## Ca-doped monoclinic HfO2 (P21/c) with Ca on 3.12% of cation sites and charge-compensating vacancies on 1.56% of O sites, in-plane cell vectors of the polar phase's (001) plane scaled by -3% biaxial strain, own orientation of lowest energy, one special quasi-random Hf31CaO63 cell
GGA-PBEsol results
remark: not checked against measurements
total energy difference with respect to the Pca2_1 ferroelectric film: -41.5 meV per formula unit

## monoclinic HfO2 (P21/c), Y on Hf's site, charge +1, spin 1, about C1 symmetry, nucleus: Hf with 7 O at 2.04 to 2.22 Å, 2.14 Å from the atom with the most spin
PBEsol on HSE06 geometries results
remark: a lower, rearranged state exists
net spin within the atom's Voronoi cell: -0.010 electrons